EuIrAl2 (Cmcm) / r²SCAN / calculated density 7.98 g/cm³ / cohesive energy 4.90 eV/atom / DOS at the Fermi level 0.65 per eV per atom
Rb3CuZrS4 (C2) / r²SCAN / calculated density 3.23 g/cm³ / energy above the lowest-energy combination of other phases 35 meV/atom / cohesive energy 4.04 eV/atom
Ag5Pb2O6 (P-3m1) / r²SCAN / calculated density 7.62 g/cm³ / energy above the lowest-energy combination of other phases 178 meV/atom / cohesive energy 3.24 eV/atom / DOS at the Fermi level 0.39 per eV per atom
Cu2MgBr4 (I-42m) / r2SCAN+rVV10 / calculated density 4.42 g/cm³ / cohesive energy 3.15 eV/atom
RbYbI3 (Pnma) / r²SCAN / calculated density 5.03 g/cm³ / energy above the lowest-energy combination of other phases -8 meV/atom / cohesive energy 3.07 eV/atom
CsMnI3 (P63/mmc) / r2SCAN+U / calculated density 4.53 g/cm³ / energy above the lowest-energy combination of other phases -4 meV/atom
LuCoSn (Pnma) / r²SCAN / calculated density 9.84 g/cm³ / energy above the lowest-energy combination of other phases 5 meV/atom / cohesive energy 4.55 eV/atom / DOS at the Fermi level 0.57 per eV per atom
ilmenite-type MnSnO3 (R-3) / r2SCAN+U+rVV10 / calculated density 6.14 g/cm³ / energy above the lowest-energy combination of other phases -2 meV/atom
RaTiS3 (C2221) / r2SCAN+rVV10 / calculated density 5.17 g/cm³ / cohesive energy 5.13 eV/atom
FeOsIr (Amm2) / r²SCAN / calculated density 18.04 g/cm³ / cohesive energy 6.62 eV/atom / DOS at the Fermi level 0.644 per eV per atom
NaZnAuS2 (Pccm) / r2SCAN+rVV10 / calculated density 5.47 g/cm³ / energy above the lowest-energy combination of other phases 83 meV/atom / cohesive energy 3.31 eV/atom
SrNb3O6 (P63/mcm) / r²SCAN / calculated density 5.43 g/cm³ / energy above the lowest-energy combination of other phases 12 meV/atom / cohesive energy 6.68 eV/atom / DOS at the Fermi level 0.18 per eV per atom
Ho3InO6 (R3) / optB86b-vdW / calculated density 8.39 g/cm³ / energy above the lowest-energy combination of other phases 51 meV/atom
Ti4Fe2Ge3 (Amm2) / PBE / calculated density 6.46 g/cm³ / energy above the lowest-energy combination of other phases 79 meV/atom / cohesive energy 5.20 eV/atom / DOS at the Fermi level 0.96 per eV per atom
TlPbI3 (Cmcm) / r2SCAN+rVV10 / calculated density 6.48 g/cm³ / energy above the lowest-energy combination of other phases -1 meV/atom / cohesive energy 2.70 eV/atom [lab value: density = 6.6 g/cm³ (measured density)]
Cs2AgMnCl6 (Fm-3m) / r2SCAN+rVV10 / calculated density 4.08 g/cm³ / cohesive energy 3.36 eV/atom / DOS at the Fermi level 0.129 per eV per atom
Hg2Cd (I4/mmm) / r²SCAN / calculated density 11.92 g/cm³ / energy above the lowest-energy combination of other phases 8 meV/atom / cohesive energy 0.66 eV/atom / DOS at the Fermi level 0.28 per eV per atom
UHfTa2C4 (R-3m) / r²SCAN / calculated density 13.94 g/cm³ / energy above the lowest-energy combination of other phases -3 meV/atom / cohesive energy 8.04 eV/atom / DOS at the Fermi level 0.42 per eV per atom
Cs2CuNbSe4 (Fddd) / PBE / calculated density 4.30 g/cm³ / energy above the lowest-energy combination of other phases -37 meV/atom / cohesive energy 3.81 eV/atom
Li2CO3 (C2) / r²SCAN / calculated density 2.04 g/cm³ / energy above the lowest-energy combination of other phases 50 meV/atom / cohesive energy 5.19 eV/atom [lab value: Li2CO3 (monoclinic, C2/c): density = 2.11 g/cm³]
chursinite (Hg3AsO4) / r2SCAN+rVV10 / calculated density 9.18 g/cm³ / energy above the lowest-energy combination of other phases -16 meV/atom / cohesive energy 2.94 eV/atom
LiCoMnO4 (Imma) / r2SCAN+U / calculated density 4.73 g/cm³ / energy above the lowest-energy combination of other phases -46 meV/atom
Ni3BSb (Pm-3m) / r²SCAN / calculated density 8.55 g/cm³ / energy above the lowest-energy combination of other phases 255 meV/atom / cohesive energy 4.56 eV/atom / DOS at the Fermi level 0.57 per eV per atom
ZnTa2S4 (Pnnm) / r²SCAN / calculated density 7.58 g/cm³ / energy above the lowest-energy combination of other phases 48 meV/atom / cohesive energy 5.27 eV/atom